Calculated properties

compound, space group, theory, E_f [eV/atom]
brownmillerite Ca2Co2O5, "Ima2, #46", r2SCAN+U, -2.12